crystal; system; theory; max. bond angle Cl-Sc-P [°]
gaseous ScCl3(PH3)⁻; doublet, anion of: trichloro(phosphine)scandium; ωB97X-D3(BJ); 138